1. tetragonal polymorph of Hf0.5Zr0.5O2 (P42/nmc) with 6.25% of its cation sites taken by Al and 6.25% by Ta, cell and ions relaxed to zero stress, single Hf14Zr14Al2Ta2O64 SQS cell: r²SCAN+rVV10 (remark: the tetragonal cell is distorted, and is tetragonal only on average) CN_eff(Al) 4.0, mean bond length of aluminum atoms 1.805 angstrom, CN_eff(Hf) 6.4, mean bond length of hafnium atoms 2.125 angstrom, CN_eff(Zr) 6.1, mean bond length of zirconium atoms 2.122 angstrom
2. Mg at the Σ5 (210)[001] symmetric tilt grain boundary of Ir (fcc), Ir-site substitution, solute areal density 6.05 nm⁻²: PBEsol with spin–orbit coupling + Landauer transport (remark: the same calculation in r2SCAN missed its lab check on pure metals' clean boundaries; may not be converged) solute-induced increase in specific grain boundary resistance 0.489 fΩ m², specific resistance 0.985 fΩ m², mean probability of electron backscattering at the interface 65.8 %, ballistic Landauer conductance per unit area 0.6684 ×10¹⁵ S/m²